Crystal, Space group, Functional, Mean Bader charge (Cu) [e], Mean Bader charge (Zn) [e], Mean Bader charge (P) [e]
CuZnP, R3m, DFT-r2SCAN, 0.20, 0.66, -0.86